DFT results

Formula	Space group	Theory	DOS near EF (about ±0.2 eV) [states/eV per atom]
YPdHg	P-62m, no. 189	PBEsol	0.680